Computed values

- Cs3SbF6 [P21]: r2SCAN calculated band gap 5.01 eV
- Be11Cd3Te14 [P-4m2], temperature: 300: r²SCAN+rVV10 lattice contribution to the thermal conductivity at 300 K, maximized over direction (Boltzmann equation, r2SCAN functional) 13.13 W/mK, isotropic average of the lattice thermal conductivity tensor at 300 K without isotopic disorder (phonon Boltzmann equation, r2SCAN meta-GGA) 11.96 W/mK, four-phonon scattering fraction for heat-carrying modes at 300 K from the Boltzmann transport equation with r2SCAN 11.0 %, thermal-conductivity-weighted median phonon mean free path at 300 K from r2SCAN BTE calculations 55.6 nm, lattice contribution to the thermal conductivity along a at 300 K (Boltzmann transport, r2SCAN functional) 13.13 W/mK, κph(300 K) parallel to b from the Peierls–Boltzmann equation at the r²SCAN level 13.13 W/mK
- Tl2PdAs4Se6S2 [P-1]: r²SCAN+rVV10 modulus of rigidity 10 GPa, elastic modulus (E) 25 GPa
- Al4Ga2O9 [P-3c1]: HSE06 calculated lowest direct bandgap 6.72 eV, calculated band gap with SOC 6.66 eV, calculated density 4.90 g/cm^3, energy above the lowest-energy combination of other phases 18 meV per atom